crystal & system & method & remark & length of the new Ge-Cl bond in the product [Å] \\
\hline
Cl-terminated Si$_{0.5}$Ge$_{0.5}$(100)-(2×1) surface with one Cl per dimer atom & etch step (*Ge)(*Si)GeCl2 + Cl(g) → (*Si)GeCl3 + *Ge• (Cl• breaking the Ge-Ge back bond; once the site has reacted with 1 Cl2), at a site where one Ge atom starts bonded to Cl at 2.18, Cl at 2.27, Si at 2.44, Ge at 2.53 Å, 1.22 nm² cell & r²SCAN+rVV10 & includes the strain of a crowded layer; one random arrangement of the alloy & 2.15 \\